SevenNet-l3i5+D3(BJ) (machine-learned potential) predicts that Ca₂LaRuO₆ (P1̄, no. 2) (in the unit cell of Ba₂LaRuO₆) (remark: doubtful: the cells may differ in a second way, such as a distortion that only some of them made, so their differences needn't come from the stated change; without LO-TO splitting) has an ω_max(Γ) of 595 cm-1.